Within r2SCAN, an O atom (bonded to 3 In and 1 Zn; 3.77 Å from the defect) at an O vacancy holding two H (charge +2; as one H on metal and a hydroxyl; the missing O was bonded to 2 In and 1 Ga; nearest metals Ga at 1.8 Å, In at 2.2 Å, In at 2.4 Å, Ga at 3.4 Å and Zn at 3.5 Å) in In-Ga-Zn oxide (amorphous, 3:1:2 metal atomic ratio) (remark: not checked against measurements; a learned potential made the glass; without the cell's charged background, about 0.2 eV higher per unit of positive charge; with the core hole its sign may differ) is found to have an initial-state O 1s binding-energy shift (relative to its element's mean in the defect-free film) of -0.16 eV and an initial-state O 1s binding-energy shift (relative to the same atom without the defect) of 0.07 eV. Within optB88-vdW on rev-vdW-DF2 geometries, an ordered monolayer of the amine C4H11N (R-NH2 → RNH2*, R = butyl) on bare Co(0001) surface (areal density 5.44 nm⁻², 2-molecule supercell) (remark: not checked against measurements; uncertain by about 0.2 μB) is found to have a change in the ferromagnetic slab's spin moment on coating of -0.2 μB per molecule. fluorinated α-Al2O3(0001) with 15.3×10¹⁴ bridging F/cm², after adsorbing 1.5×10¹⁴ HF/cm² (1.37 nm² supercell) was studied in r2SCAN+rVV10 (remark: a rebuilt layer, which a real surface needn't reach), where its mean Bader charge (added F bonded to 3 Al, with at least one of those over 0.6 Å above it) equals -0.93 e and its mean F-Al bond length (added F bonded to 3 Al, with at least one of those over 0.6 Å above it) equals 1.948 Å. Within r2SCAN + spin-orbit coupling, hexagonal LaAuCd (space group P-62m) (r2SCAN-optimized geometry) is found to have a product ρλ of resistivity and mean free path (constant mean free path, along a) of 22.2 ×10⁻¹⁶ Ω m², a product ρλ of resistivity and mean free path (constant mean free path, along c) of 12.6 ×10⁻¹⁶ Ω m² and a product ρλ of resistivity and mean free path (constant mean free path, from the conductivity's mean over directions) of 17.7 ×10⁻¹⁶ Ω m². Within r2SCAN, the sulfur-aluminum pair (S_O–Al_Si) in low quartz (SiO2) (charge -1, atom: S with 1 Si at 2.03 Å and 1 Al at 2.21 Å, part of the defect) is found to have a Bader charge of S (ground state) of -1.44 e. Within r2SCAN-D4//ωB97X-D3(BJ), the gas-phase dissociative electron attachment e⁻ + W(CO)2(NO) → W(CO)2⁻ + NO (remark: not checked against measurements) is found to have a thermochemical threshold energy at 0 K of 2.01 eV. A surface O atom (bonded to In, and to Hf of the adsorbate; accepting an H bond from O; 0.7 Å above the adsorbate-free surface's top heavy atom) beside the adsorbed product of the step O-H* + Hf(NEtMe)4 → O-Hf(NEtMe)3* + HNEtMe on hydroxylated cubic bixbyite In2O3(111) (3.4 bridging OH/nm²) (at a coverage of 0.56/nm²) was studied in r2SCAN ΔSCF on r2SCAN+rVV10 geometries (remark: its lab check passed, but had no case like this; the product may have lower forms; less sure, as electrons probably drifted into a level that the hole pulls down), where its core-level O 1s binding energy (from the vacuum level of the adsorbate-free surface, calibrated to one measured line) equals 533.59 eV, its core-level O 1s binding-energy shift (relative to the substrate's own line) equals -0.28 eV and its final-state (screening) part of the O 1s shift (relative to the substrate's own line) equals 0.27 eV. Within r2SCAN, Zr_In at the (110) APB in cubic InAs (space group F-43m) (with an in-plane translation away from the ideal structure, q = +1) (remark: not checked against measurements; the reference site may not be converged) is found to have a segregation energy (on the site nearest the fault plane, negative if bound) of 0.822 eV and a segregation energy (on the lowest site near the fault, negative if bound) of 0.011 eV. Within rev-vdW-DF2, BN* → B* + N* on Al/Rh-terminated RhAl(110) is found to have a B-N distance in the transition state (breaking bond) of 2.21 Å, a magnitude of the transition state's imaginary frequency (rigid slab) of 301 cm-1, a net Bader charge on the adsorbate in the transition state of -1.52 e and a zero-point correction to the forward barrier of -0.06 eV. Within rev-vdW-DF2, CH3CNH(ads) on Rh(111) (remark: this method missed its lab check) is found to have a formation energy (against CH4(g), NH3(g) and H2(g)) of 1.25 eV. A Zn atom (bonded to 4 O; 3.80 Å from the defect) at an O vacancy holding one H (charge -1; as H on metal; the missing O was bonded to 3 In and 1 Ga; nearest metals In at 2.2 Å, In at 2.2 Å, Ga at 2.6 Å, In at 2.9 Å and In at 3.0 Å) in In-Ga-Zn oxide (amorphous, 4:1:1 metal atomic ratio) was studied in LAK on r2SCAN geometries (remark: such values missed their lab check; a learned potential made the glass; metals trap two of the electrons, and in HSE06 such forms are almost never as stable as charge +1; includes a lasting rearrangement of the glass), where its quadrupole coupling C_Q of ⁶⁷Zn equals 29.6 MHz. gaseous CHFClI (name: chlorofluoroiodomethane) was studied in ωB97X-D3(BJ), where its Cl-C-I angle equals 112 degrees, its F-C-H angle equals 109 degrees, its F-C-I angle equals 110 degrees and its H-C-I angle equals 108 degrees.